First-principles data

With r2SCAN, we obtain for RbHf5Te8 [C2/m] a volume of 29.8 Å³/atom. Calculations on ScNi2Ga [Fm-3m] with r2SCAN, from the Fermi surface yield a ⟨ωp⟩ of 5.39 eV. With r2SCAN+rVV10, we obtain for ZnMgEu2 [P4/mmm] a maximum local moment m_max of 6.92 μ_B, a volume magnetization μ0M of 0.00 T, an abs(P(EF)) of 0.00 % and an energy advantage of parallel spin alignment over the best alternative arrangement of -74 meV per magnetic atom. Calculations on the (10-14) surface of lanthanum scandium oxide [R-3c] with the study of adsorption in HSE06+D4 (starting from r2SCAN's structures) yield an OH adsorption energy (HSE06+D4) of 1.11 eV.